First-principles data

crystal  symmetry  case  observed  theory  remark  E_f [eV/atom]
tetragonal Mn3Nb2Ta  I4/mmm, No. 139  I4/mmm atomic arrangement with 67% mixed pairs  -  MACE-MPA-0 (machine-learned potential)  -  -0.2
tetragonal ordered Ta0.5Nb2.5Ir  P-4m2, No. 115  -  -  PBEsol  -  -0.4
cubic Ag2BPd6  Fm-3m, No. 225  -  -  PBEsol  -  -0.2
Ru3PtGa4  R-3m  -  -  SevenNet-l3i5 (machine-learned potential)  -  -0.4
monoclinic Fe2P2O7 (ferrous pyrophosphate)  P2_1/c, No. 14  -  -  SCAN  doubtful: it includes the strain energy of another functional's geometry  -2.1
D022 tantalum trialuminide  -  -  formation enthalpy -26.1 kcal/mol (298 K)  RPA@r²SCAN  -  -0.4
As2S2Se  R3m  -  -  RPA@r²SCAN  doubtful: it includes the strain energy of another functional's geometry  -0.1
Sc6C3N2  R-3m  -  -  PBEsol  -  -0.8